* AgSnAs in C2, #5: r2SCAN average of the 4 shortest interatomic distances from the Ag site 2.641 Å
* C4H6I2N2Zn in Cmcm, #63, P = 2 GPa: mBEEF calculated direct band gap 4.134 eV
* AgZn5 in I4/mcm: HSE06 volume 16.9 Å3/atom
* LiCaBi in P63/mmc, #194: SCAN0 (remark: doubtful: the step to a band edge, which was taken from another method's bands, may not hold here) calculated direct band gap 1.678 eV
* SrN6 in P21/m, +0.5% uniaxial strain along [100]: PBEsol volume 14.0 Å3/atom
* CoSbTe in Pmn21, #31, at the lattice parameters of IrSbTe: r2SCAN electronic density of states near the Fermi level (within about 0.2 eV) 0.227 states/eV per atom
* Fe5Ga in P4/mmm, on the lattice of Fe5Si: AM05 net magnetic moment μ 1.90 Bohr magnetons per atom
* C32H34N2O2S2 in P-1, #2: DD-PBE0 calculated direct band gap 2.417 eV